Calculated properties

bare Ir(111), band of the bend of CH bonded to two C and Ir (mixed with the C-C stretch of CH bonded to two C and Ir; the 4th highest in wavenumber of 5 such; 4 modes per cell) at the reacting site after the step RuCp2 → Ru(C5H5)* + C5H5*, 1.0 nm² cell by r2SCAN+rVV10 (remark: the product may have lower forms) → contribution of the assigned motion to the band 66 %
the gas-phase protolysis SiHI2OH + H2O → SiI2(OH)2 + H2 by CCSD(T)//ωB97X-D3(BJ) (remark: the same calculation in ωB97M-V missed its lab check on activation energies; its basis overbinds saddles with such heavy atoms, so the barrier is probably too low) → H(TS) − H(separated reactants) at 298 K on the singlet (S = 0) surface 135.8 kJ/mol
hafnon (hafnium orthosilicate), Si-site P neighboring Hf-site La (PSi–LaHf), charge -1, spin 1/2, about C1 symmetry, nucleus: O with 1 P at 1.68 Å and 2 Hf at 2.11 to 2.18 Å, 1.68 Å from the atom with the most spin by r2SCAN on HSE06 geometries (remark: this charge is never the stable one) → ¹⁷O C_Q -4.21 MHz, ∫(ρ↑ − ρ↓) dV over the atom's Voronoi cell 0.154 electrons
tetragonal SrTiO3 in I4/mcm, Ir on Ti's site, charge +2, spin 3/2, about C1 symmetry, nucleus: O with 1 Ir at 1.89 Å, 1 Ti at 2.13 Å and 2 Sr at 2.72 to 2.76 Å, 1.89 Å from the atom with the most spin by DD-PBE0 on HSE06 geometries (remark: some of the distortion may be the host's own) → isotropic ¹⁷O hyperfine constant A_iso -4.68 MHz, axial component of the ¹⁷O hyperfine tensor, (A∥ − A_iso)/2 6.56 MHz, ¹⁷O C_Q -4.99 MHz, ∫(ρ↑ − ρ↓) dV over the atom's Voronoi cell 0.236 electrons
BH3 on Rh(111) with 1.3 hfac nm⁻² preadsorbed, 1.57 nm² cell, hfac: hexafluoroacetylacetonate by RPBE//rev-vdW-DF2 (remark: the same calculation in rev-vdW-DF2 missed its lab check on clean surfaces) → adsorption energy (negative values indicate binding) -2.00 eV
aqueous acid etch step on an oxidized Ti nitride surface (cluster TiF3-NHTi(OH)3, Ti-N bond hydrolyzed with H3O⁺), 3 extra explicit H2O, [etchant] = 1 M, hydrolysis pathway by LC-ωPBE-D3(BJ)/SMD//B3LYP-D4 (remark: this method missed its lab check; the metal has fewer neighbors than in many solids, so may react far more easily than its film; the metal may hold too few waters; ωB97M-V's barriers on metals are below measured ones; forms with a further bridge, which can be much lower, were left out) → ΔG‡(25 °C, largest rise from reactants or any earlier minimum) 46.6 kJ/mol, log10(k_Eyring/s⁻¹) per bond at 25 °C with 1 mol/L etchant 4.6
aqueous H3PO4 cleavage of the Si-O bond of Si(CH3)2-O in the ring cluster Si(CH3)2O(SiH2O) (model of a low-k organosilicate dielectric), plus 3 explicit H2O, etchant conc. 1 M, proceeding associatively by ωB97M-V/SMD//B3LYP-D4 (remark: this method missed its lab check; the change with temperature is unreliable) → ΔG‡(80 °C, largest rise from reactants or any earlier minimum) 64.2 kJ/mol, log10(k_Eyring/s⁻¹) per bond at 80 °C with 1 mol/L etchant 3.4, ΔG‡(160 °C, largest rise from reactants or any earlier minimum) 80.1 kJ/mol, log10(k_Eyring/s⁻¹) per bond at 160 °C with 1 mol/L etchant 3.3
first intermediate in the aqueous oxidation of the Si-H bond of Si(OH)-H on an edge of a ten-atom cage cut from silicon and capped with H, as on a (100) face (a cluster model of silicon) by H2O2 with HCl, 3 further explicit waters, etchant at 1 mol/L, its parts already together, multistep oxidation; at this point: adduct by ωB97M-V/SMD//B3LYP-D4 → bond order (Wiberg) of the Si–H linkage to the departing fragment 0.93, IAO-derived charge of the silicon center 0.62 e, leaving-hydrogen IAO charge -0.11 e
hexagonal tantalum disilicide in P6222, Rh diffusing by the vacancy mechanism, substitutional on the Si site, paired with V_Si by optB86b-vdW on r2SCAN geometries (remark: the same calculation in r2SCAN missed its lab check) → Q at fixed vacancy concentration 0.61 eV
amorphous LaAlO3, reaction Al-O + H2 → Al-H + H-O of one molecule with one Al-O bond, at one 1.76 Å bond picked as typical, with the attacked Al bonded to 4 O, and the leaving O to 2 Al and 1 La at angles of 113° and 125° to the bond by r2SCAN on r2SCAN+rVV10 geometries (remark: barely checked against measurements; a learned potential made the glass; other bonds change too; probably about 0.2 eV too low, to judge by coupled cluster on molecules; the search is unsure in glasses with a metal; includes the molecule's move from another atom, where it may react more easily; the attacked bond doesn't fully break) → energy barrier relative to the most stable pre-reaction complex at the bond 1.23 eV
(010) surface of β-Ga2O3, hydroxylated with 5.8 terminal and 5.8 bridging OH groups per nm², following adsorption of 2.9 HF per nm², surface unit cell of 1.37 nm² by r2SCAN+rVV10 (remark: from a provisional projection; the starting surface has a lower form) → mean ICOHP per H–O bond, added H with 1 O neighbours -9.25 eV, average covalent bond order ICOBI between H and O for newly added H bonded to 1 O 0.75
the reaction N2H4* → NH2NH* + H* on Mo(321) precovered with 7.2 Cl per nm², 1.11 nm² cell by harmonic transition-state theory on RPBE//rev-vdW-DF2 → log10 of the rate constant of the forward reaction in s⁻¹ at 200 °C 4.9, log10 of the rate constant of the forward reaction in s⁻¹ at 300 °C 6.3, log10 of the rate constant of the forward reaction in s⁻¹ at 400 °C 7.3, base-10 logarithm of the per-site reverse rate constant in s⁻¹ at 300 °C and unit coverages 3.5
the gas-phase oxidative addition Mo(EtCp)2 + SiH4 → MoH(EtCp)2(SiH3) by ωB97X-D3(BJ) → Hirshfeld partial charge on the Mo atom of the first reactant 0.36 e, reacting Si-H bond distance in reactant 2 1.48 Å, BO_Mayer(Si–H) of the reacting bond in reactant 2 0.96, q_Hirshfeld(Si) in reactant 2 0.29 e
protonolysis reaction RhH(CO)4 + CH3C(O)OH → Rh(CH3C(O)O)(CO)4 + H2 in the gas phase by ωB97X-D3(BJ) → reaction entropy change ΔS at 298 K and a pressure of 1 bar -45.4 J/(mol K), ΔZPVE from reactants to products -21.5 kJ/mol
cubic platinum dialuminide in Fm-3m, Pt-site Ni (NiPt), chemical potentials bounded by the elemental phases or spontaneous vacancy formation, competing compounds not considered by optB86b-vdW on r2SCAN geometries (remark: not checked against measurements) → dissolution energy of Ni from bulk Ni (Pt-rich) 1.35 eV, dissolution energy of Ni from bulk Ni (Al-rich) -1.30 eV
amorphous indium gallium zinc oxide with an atomic ratio of In:Ga:Zn = 10:1:1, H atom (of a hydroxyl; nearest O at 0.969 and 2.59 Å; its O has Zn at 2.09 Å (which has 5 O), In at 2.20 Å (6 O), In at 2.29 Å (5 O)) at interstitial H (charge -1; as a hydroxyl; nearest metals Zn at 2.5 Å, In at 2.6 Å, In at 2.8 Å, In at 2.9 Å and In at 3.3 Å) by DFT (r2SCAN) (remark: such values missed their lab check, which had only other elements; a learned potential made the glass; it may ionize in a larger cell; metals trap two of the electrons, and in HSE06 such forms are almost never as stable as charge +1) → NQCC C_Q for ²H 0.291 MHz, asymmetry η_Q of the quadrupole coupling tensor 0.03
adsorbate-free GaN(10-10), etch step CCl4(g) → CCl3 (on 2 Ga) + Cl (on 1 Ga), where the CCl3 is held only through its Cl, with no bond from its C to the surface (CCl4 breaking its C-Cl bond), 0.99 nm² supercell by transition-state theory on r2SCAN+rVV10 (remark: not checked against measurements; a structure isn't fully relaxed; the path was followed in a higher electronic state) → common logarithm of the rate in s⁻¹ per empty site for crossing the barrier from the gas at 1 Torr and 600 °C 4.2, base-10 logarithm of the first-order rate constant in s⁻¹ for reaction of the adsorbed reactant at 25 °C 6.1, base-10 logarithm of the first-order rate constant in s⁻¹ for reaction of the adsorbed reactant at 250 °C 9.0, base-10 logarithm of the first-order rate constant in s⁻¹ for reaction of the adsorbed reactant at 600 °C 10.5
Ni45Al30O25 in amorphous form, quenched from the melt, started from a ferromagnetic spin configuration by DFT-PBEsol (remark: its elements have begun to separate, so it may depend on the cell's size; a learned potential made the glass) → typical distance from each O atom to its closest O neighbor 2.51 Å, typical nearest-neighbor distance d_NN from O sites to Al atoms 1.78 Å, typical nearest-neighbor distance d_NN from O sites to Ni atoms 3.07 Å, typical distance from each Al atom to its closest Al neighbor 2.81 Å, typical nearest-neighbor distance d_NN from Al sites to Ni atoms 2.40 Å, typical distance from each Ni atom to its closest Ni neighbor 2.33 Å
wet chemical oxidation of the Si-Ge bond in SiGe (cluster model SiH2(GeH3)-GeH3) by aqueous H2O2, one-step oxidation at an etchant concentration of 1 mol/L, without further explicit waters by ωB97M-V/SMD//B3LYP-D4 (remark: this method missed its lab check) → G_rel of the reactant complex (RC) at 25 °C, with the infinitely separated reactants set to zero 25.3 kJ/mol, transition-state free energy relative to infinitely separated reactants at 25 °C (Si–O and Ge–O bonds form as Si–Ge and O–O bonds break) 163.6 kJ/mol, ΔG_PC relative to isolated reactants (T = 25 °C) -409.4 kJ/mol
reaction Hf(CH3O)(MeCp)2(CH3)(g) + SiH3Cl(g) → HfSi(s) + 2 cyclo[C(CH2)CHCHCHCH](g) + HCHO(g) + 2 H2(g) + CH4(g) + HCl(g) by r2SCAN+rVV10//rev-vdW-DF2 (remark: this method missed its lab check, putting depositions too far uphill) → ΔE_rxn (electronic) 6.34 eV, reaction free energy at 200 °C with each gas at 1 bar 2.63 eV, reaction free energy at 300 °C with each gas at 1 bar 1.97 eV, reaction free energy at 400 °C with each gas at 1 bar 1.30 eV
Sn–O bond cleavage in Sn(CH3)2(OH)-OSn(OH)2CH3 (tin-oxo photoresist cluster model) by HCl in aqueous solution, pathway with the new ligand coordinating to the metal first, 3 additional explicit waters, preformed etchant complex at 1 mol/L by ωB97M-V/SMD//B3LYP-D4 (remark: this method missed its lab check; no saddle was found, so a constrained structure stands in for it; includes the metal's uptake of water; the metal may hold too few waters; forms with a further bridge, which can be much lower, were left out) → ΔG(isolated reactants → transition state 2) for cleavage of the Sn–O bond at 25 °C -35.1 kJ/mol
monoclinic ZrO2 in P21/c, Nb on Zr's site next to interstitial O, charge 0, spin 1/2, about C1 symmetry, nucleus: Zr with 8 O at 2.07 to 2.36 Å, 2.12 Å from the atom with the most spin by r2SCAN on HSE06 geometries (remark: this charge is never the stable one) → e²qQ/h (⁹¹Zr) 25.7 MHz, ∫(ρ↑ − ρ↓) dV over the atom's Voronoi cell -0.016 electrons
zinc-blende GaP in F-43m, N on P's site next to interstitial H, charge 0, spin 1/2, about C3v symmetry, nucleus: H with 1 N at 1.04 Å, part of the defect, 2.12 Å from the atom with the most spin by r2SCAN on HSE06 geometries → isotropic hyperfine constant a of the ¹H nucleus -31.9 MHz, ¹H anisotropic hyperfine constant b (A∥ = a + 2b) 26.1 MHz, ∫(ρ↑ − ρ↓) dV over the atom's Voronoi cell 0.198 electrons
diamond (carbon), substitutional Mg atom (MgC), spin state with total moment 2 μB for defect charge 0 and 1 μB for defect charge -1 by DD-r2SCAN → acceptor ionization energy (−/0) 2.24 eV, trap depth E_c − E_t (−/0) 3.35 eV
Si-N cleavage reaction in the SiN_x wet etch by aqueous H3PO4 (model cluster Si(NH2)3-NH2), plus 6 explicit H2O, etchant conc. 1 M, proceeding associatively by LC-ωPBE-D3(BJ)/SMD//B3LYP-D4 (remark: this method missed its lab check) → G_rel of the reactant complex (RC) at 25 °C, with the infinitely separated reactants set to zero -23.6 kJ/mol, ΔG_TS1 referenced to the separate reactants (Si–O bond making and H transfer, T = 25 °C) -4.7 kJ/mol, free energy ΔG of the reaction intermediate referenced to infinitely separated reactants (adduct, 25 °C) -91.7 kJ/mol, ΔG(isolated reactants → transition state 2) for cleavage of the Si–N bond at 25 °C -43.7 kJ/mol, ΔG_PC relative to isolated reactants (T = 25 °C) -111.5 kJ/mol
bare (0001) face of beta-Si3N4, N atom (bonded to 2 C and Sn, and to Si of the surface; one of 2 alike) of intact adsorbed Sn(NMe2)4, adsorbed at an areal density of 0.67/nm² by HSE06 ΔSCF on r2SCAN+rVV10 geometries (remark: its lab check passed, but had no case like this; the surface is metastable, as it has a lower form) → N 1s BE (vs. E_vac of the adsorbate-free surface, one-point calibration to experiment) 405.09 eV, N 1s CLS relative to the substrate component 2.43 eV
rhombohedral indium gallium zinc oxide in R3m, O-site B (BO), ordered supercell, O site with 3 Ga + 1 Zn neighbours, charge state +3, B relaxed off-site (interstitial–vacancy-like), free-carrier scattering excluded, 1×10²⁰ defects cm⁻³, direction-averaged by r2SCAN + T-matrix and Boltzmann transport (remark: this method missed its lab check on dopants that give free carriers; the defect's scattering is probably a little low; the real, disordered material conducts heat much less well; probably a little high, from the phonon mesh; its structure depends on the supercell's size) → decrease in the lattice contribution to the thermal conductivity at 300 K 42 %, defect contribution to the thermal resistivity at 300 K 30 m K/kW
F occupying the oxygen site in amorphous 1:2:1 In-Ga-Zn oxide, O site originally coordinated by two Ga (1.95, 1.98 Å), one Zn (2.03 Å) and one In (2.16 Å) by DD-PBE0 (remark: a learned potential made the glass; not checked against measurements; one site in one model; one of its charges may have a lower form; the ion has left its site, so it's more like an interstitial near a neutral vacancy) → trap depth E_c − E_t (−/+) -0.41 eV
luzonite Ga3AlAs4 in P-43m, P on Ga's site, an ordered alloy by DD-RSH-CAM → nearest-neighbour distance d_NN of P (neighbour: As), charge -1 2.36 Å, distance of the P atom from the lattice site, charge -1 1.17 Å
a Ga vacancy near the interface of pseudomorphic In0.5Ga0.5As on InP(001), 5.2 Å into the In0.5Ga0.5As from interface 1, at a site bonded to 4 As by HISS (remark: one site in one model; one charge is only metastable; the defect moves or rebonds away from this site; not converged with the cell's size; the same calculation in HSE06 missed its lab check) → trap energy E_T − E_V for the +2/+1 transition, with respect to the In0.5Ga0.5As valence band -0.37 eV, trap energy E_T − E_V for the +1/0 transition, with respect to the In0.5Ga0.5As valence band 1.15 eV
the reaction Ru(chd)(CO)3* → Ru(cyclo[CH2CHCHCHCHCH])(CO)3* + H* on Ru(10-15) precovered with 1.2 chd per nm², 1.69 nm² cell, chd: 1,3-cyclohexadiene by harmonic transition-state theory on optB88-vdW//rev-vdW-DF2 (remark: the same calculation in rev-vdW-DF2 missed its lab check on clean surfaces' barriers; no saddle, as the path falls straight to the products; may be too fast, as any rise to the separated fragments isn't counted) → log10 of the reactive sticking probability at 300 °C, assuming no blocking by the layer 0.0
first transition state in the aqueous cleavage of the Si-N bond of Si(OSiH3)3-NHSiH3 (a cluster model of silicon oxynitride) by HO2⁻ (keeping its O-O bond), 3 further explicit waters, etchant at 1 mol/L, associative path; at this point: Si-O forms by B3LYP-D4/C-PCM → length of the Si–N bond to the leaving group 1.700 Å, imaginary frequency magnitude 79 cm^-1, incipient Si–O bond length 2.421 Å, angle between the incoming and leaving groups at the reaction center 81 degrees